Computed values

Task: estimate the r2SCAN meta-GGA result for TaNb6Ru5 in Cmmm, orthorhombic.
Answer: 5d-projected local density of states at the Fermi level per eV per tantalum atom 0.23, 4d-projected local density of states at the Fermi level per eV per niobium atom 0.99 and 4d-projected local density of states at the Fermi level per eV per ruthenium atom 0.85

Q: What does r2SCAN meta-GGA give for Y3Mg3PdPt2 in P-62m, hexagonal?
A: The 4d-projected local density of states at the Fermi level per eV per yttrium atom is 1.44, the 4d-projected local density of states at the Fermi level per eV per palladium atom is 0.17 and the 5d-projected local density of states at the Fermi level per eV per platinum atom is 0.18.

Task: estimate the r2SCAN meta-GGA result for LaZn2AsN in Cmcm, orthorhombic.
Answer: 5d-projected local density of states at the Fermi level per eV per lanthanum atom 0.23, 4f-projected local density of states at the Fermi level per eV per lanthanum atom 0.051, 3d-projected local density of states at the Fermi level per eV per zinc atom 0.005, 4s-projected local density of states at the Fermi level per eV per arsenic atom 0.020, 4p-projected local density of states at the Fermi level per eV per arsenic atom 0.098 and 2p-projected local density of states at the Fermi level per eV per nitrogen atom 0.032

Q: What does r2SCAN meta-GGA give for LaY2PuS4 in P2/m, monoclinic?
A: The 5d-projected local density of states at the Fermi level per eV per lanthanum atom is 0.61, the 4f-projected local density of states at the Fermi level per eV per lanthanum atom is 0.20, the 4d-projected local density of states at the Fermi level per eV per yttrium atom is 0.56, the 6d-projected local density of states at the Fermi level per eV per plutonium atom is 0.48, the 5f-projected local density of states at the Fermi level per eV per plutonium atom is 1.75 and the 3p-projected local density of states at the Fermi level per eV per sulfur atom is 0.074.